First-principles data

1. LaAg2Al2 (P4/nmm): PET-MAD-S 1.6 (machine-learned potential) elastic modulus C44 41.29 GPa, Poisson's ratio (Hill) 0.323, isotropic aggregate VP 4.269 km s⁻¹, transverse elastic wave velocity in the polycrystal 2.183 km s⁻¹, θD from the mean sound velocity 263.5 K
2. tetragonal intermetallic CrAl2 (I4_1/amd, tetragonal): MACE-MPA-0 (machine-learned potential) elastic modulus C44 84.11 GPa, Poisson's ratio (Hill) 0.248, isotropic aggregate VP 6.226 km s⁻¹, transverse elastic wave velocity in the polycrystal 3.603 km s⁻¹, θD from the mean sound velocity 488.7 K